{"formula": "amorphous InGaZnO4 cooled from the melt at 270 K/ps", "case": "Ga atom (bonded to 5 O at 1.84 to 2.11 Å), defect-free, melt-quenched sample 4", "xc": "HSE06 on r2SCAN geometries", "remark": "such values missed their lab check; a learned potential made the glass", "⁷¹Ga quadrupolar coupling constant C_Q [MHz]": -20.0}